Formula & Space group & System & measured & Functional & Result \\
\hline
Mo2CAl & P-6m2 & - & - & SevenNet-l3i5 (machine-learned potential) & formation energy per atom -0.1 eV per atom \\
anatase (TiO2) & - & +1.5% isotropic strain within the (110) plane & - & PET-MAD-S 1.6 (machine-learned potential) & E_strained − E_unstrained 3.242 meV per atom; mean biaxial stress (tension positive) 3.095 GPa \\
B1 CaO & - & +1.6% uniaxial deformation along [111], cell otherwise fixed & unstrained CaO (NaCl type, Fm-3m): band gap 7.0 eV (approximate value) & DFT (LDA) & calculated energy band gap 3.5 eV \\
cristobalite-like BPO4 & - & - & - & DFT-PBEsol & me* 0.58 m_0 \\